Simulation summary

formula	space group	theory	result
strontium calcium hafnium antimonide (SrCa$_3$Hf$_4$Sb$_8$)	R$\bar{3}$m, No. 166	LAK	DOS within ~0.4 eV of E$_F$ 0.190 states/eV per atom
Mn-Fe-Co-Ni compound Mn$_3$FeCo$_2$Ni$_6$	Pmm2, No. 25	DFT-HSE06	DOS within ~0.4 eV of E$_F$ 0.352 states/eV per atom; spin polarisation of the electronic states near the Fermi level -49.09 %; largest local spin magnetic moment μ$_{spin}$ 3.740 μ_B